1. the reaction AlH2(CH3)* → AlH(CH3)* + H* on Al/Cu-terminated θ-CuAl2(101): rev-vdW-DF2 Al-H distance in the transition state (breaking bond) 2.51 Å, magnitude of the transition state's imaginary frequency (rigid slab) 30 cm-1, net Bader charge on the adsorbate in the transition state -0.32 e, zero-point correction to the forward barrier -0.05 eV